Computed values

monoclinic Ag1 Ca2 Cu1 La2 Pd2 [Cm] | r²SCAN | formation energy: -0.51 eV per atom
monoclinic Sb6 Se1 Te3 [Pm] | r²SCAN | formation energy: -0.06 eV per atom
tetragonal Ca1 Mg1 Mo2 O12 Te2 [P-4] | r²SCAN (remark: doubtful: it includes the strain energy of another functional's geometry) | formation energy: -2.12 eV per atom
monoclinic Pd1 Se1 Te1 [P21/m] | r2SCAN+SOC (remark: doubtful: it includes the strain energy of another functional's geometry) | formation energy: -0.31 eV per atom
hexagonal Co3 Fe1 Ni3 [P63/m] | HSE (remark: doubtful: it includes the strain energy of another functional's geometry) | formation energy: -0.12 eV per atom
monoclinic Cu4 Ge1 S8 Si1 Zn2 [C2] | r²SCAN (remark: doubtful: it includes the strain energy of another functional's geometry) | formation energy: -0.64 eV per atom
orthorhombic Au3 Pd5 [Cmmm] | HSE | formation energy: -0.11 eV per atom
monoclinic Cd4 Ge3 Pt4 Si1 [Pm] | GGA-PBEsol | formation energy: -0.36 eV per atom
orthorhombic Mn3 Sc2 Zn4 [Fmmm] | HSE | formation energy: 0.43 eV per atom
tetragonal Rh8 Ti1 [I4/mmm] | PET-OMAD-S (machine-learned potential) | formation energy: -0.25 eV per atom
orthorhombic Ag3 Al2 Ga1 [Pmmn] | GGA-PBEsol | formation energy: -0.09 eV per atom
Ca2Pd3Al4Ge [P-4m2] | PET-OMat-S (machine-learned potential) | formation energy: -0.67 eV per atom
orthorhombic Br3 Cl1 Pd1 Tl2 [Amm2] | GGA-PBEsol | formation energy: -0.76 eV per atom
rhombohedral In3 O6 Sc1 [R-3] | HSE | formation energy: -2.16 eV per atom
trigonal Co5 Ni6 Pt3 [P3m1] | PET-OMat-S (machine-learned potential) | formation energy: 0.04 eV per atom
orthorhombic Au2 S4 Sn1 Sr1 [I222] | AM05 | formation energy: -0.65 eV per atom
TaNbCo [Fmmm] | r2SCAN+rVV10 (remark: doubtful: it includes the strain energy of another functional's geometry) | formation energy: -0.15 eV per atom
MnP-type RhSb | vdW-DF3-opt1 (remark: doubtful: it includes the strain energy of another functional's geometry) | formation energy: -0.45 eV per atom
monoclinic As2 Ge1 Sr2 [P21/c] | GGA-PBEsol | formation energy: -0.88 eV per atom
tetragonal Bi1 Pd9 Sn2 [P4/mmm] | MS2 (remark: doubtful: it includes the strain energy of another functional's geometry) | formation energy: -0.47 eV per atom
rhombohedral Co1 Ni3 Pd1 [R3m] | r²SCAN | formation energy: 0.07 eV per atom
Zr5TiNbBi [Amm2] | r2SCAN+SOC | formation energy: -0.04 eV per atom
TiNb3Co8Al4 [Pm-3m] | GGA-PBEsol | formation energy: -0.49 eV per atom
rhombohedral Au1 Pd2 Rh1 Sc4 [R-3m] | BEEF-vdW (remark: doubtful: it includes the strain energy of another functional's geometry) | formation energy: -0.86 eV per atom
tetragonal Cr5 V4 [I4/mmm] | LDA (remark: doubtful: it includes the strain energy of another functional's geometry) | formation energy: -0.06 eV per atom
orthorhombic Cd2 K1 Mg6 P6 Rb1 [Fmm2] | PET-MAD-S 1.6+D3(BJ) (machine-learned potential) | formation energy: -0.68 eV per atom
orthorhombic C1 Cr1 Mn2 [Cmcm] | GGA-PBEsol | formation energy: -0.18 eV per atom
trigonal Mo4 Nb2 W3 [P-3m1] | vdW-DF3-opt2 (remark: doubtful: it includes the strain energy of another functional's geometry) | formation energy: -0.09 eV per atom
triclinic As6 Be4 N1 Sb1 Si4 [P1] | r²SCAN | formation energy: -0.21 eV per atom
Ag3Sn [P63/mmc] | LDA (remark: doubtful: it includes the strain energy of another functional's geometry) | formation energy: 0.00 eV per atom; vs measured: Ag3Sn (Pmmn): formation enthalpy = -16.8 kJ/mol (298 K)
WMoSTe3 [P21/m], sheet, 1 layer | rev-vdW-DF2 | formation energy: -0.26 eV per atom
Ca2Zn3 [Immm] | PET-OMAD-S (machine-learned potential) | formation energy: -0.26 eV per atom